First-principles data

AuSi4 (No. 68) by PET-MAD-S 1.6 (machine-learned potential) => formation energy from the elements 0.38 eV/atom